RPBE//rev-vdW-DF2 predicts that the elementary step cyclo[CH2CH2CH2CH2CHCH]* → cyclo[CH2CH2CH2CHCHCH]* + H* on the Ru(10-11) surface has an activation barrier from the adsorbed reactant of 0.42 eV and an energy of the transition state relative to the gas-phase reactant of 0.11 eV.
rev-vdW-DF2 gives the reaction N(CH3)2* → CH3NCH2* + H* on Mo(111) (remark: this method missed its lab check) an activation barrier from the adsorbed reactant of 0.61 eV.
rev-vdW-DF2 gives Zn(C2H5)* dissociation into Zn* and C2H5* on Cu(111) (remark: this method missed its lab check) an activation barrier from the adsorbed reactant of 0.95 eV.
optB88-vdW//rev-vdW-DF2 gives TaI4(ads) → TaI3(ads) + I(ads) on Si-terminated TaSi2(10-12) (remark: the same calculation in rev-vdW-DF2 missed its lab check) an activation barrier from the adsorbed reactant of 0.00 eV.
RPBE//rev-vdW-DF2 predicts that the surface dissociation step NCCN(ad) → 2 CN(ad) on iridium(111) has an activation barrier from the adsorbed reactant of 1.03 eV.
rev-vdW-DF2 gives the reaction MoO(NH3)Cl* → MoOCl* + NH3* on Mo/N-terminated β-Mo2N(001) (remark: this method missed its lab check) an activation barrier from the adsorbed reactant of 0.60 eV.
RPBE//rev-vdW-DF2 gives the dissociation of Al(acac)(CH3)* into Al(CH3)* and acac* on Al/Co-terminated CoAl(110) (acac: acetylacetonate) (remark: the program warned about an electronic state; the saddle has no imaginary mode on a rigid slab; DFT didn't follow the whole path) an activation barrier from the adsorbed reactant of 0.88 eV.
RPBE//rev-vdW-DF2 gives CH2CH(ads) → C2H2(ads) + H(ads) on Al-terminated Al3Ti(110) an activation barrier from the adsorbed reactant of 0.76 eV.
optB88-vdW//rev-vdW-DF2 gives the dissociation of adsorbed NO into adsorbed N and O on the Ni-terminated δ-Ni2Si(100) surface (lattice parameters b < a < c) (remark: the same calculation in rev-vdW-DF2 missed its lab check) an activation barrier from the adsorbed reactant of 1.02 eV.
r2SCAN+rVV10//rev-vdW-DF2 predicts that the reaction Ni(Me-amd)* → Ni(CH3NC(CH2)NCH3)* + H* on Si-terminated NiSi2(111) (Me-amd: N,N'-dimethylacetamidinate) (remark: the same calculation in rev-vdW-DF2 missed its lab check) has an activation barrier from the adsorbed reactant of 1.57 eV.
optB88-vdW//rev-vdW-DF2 predicts that the TiSi2(131) surface step CH2(ad) → CH(ad) + H(ad) (Strukturbericht C54, Si/Ti-terminated, cell edges a < b < c) (remark: the same calculation in rev-vdW-DF2 missed its lab check) has an activation barrier from the adsorbed reactant of 0.83 eV.
rev-vdW-DF2 gives SiFCH3(ads) → SiCH3(ads) + F(ads) on Si-terminated CoSi2(111) (remark: this method missed its lab check) an activation barrier from the adsorbed reactant of 0.80 eV.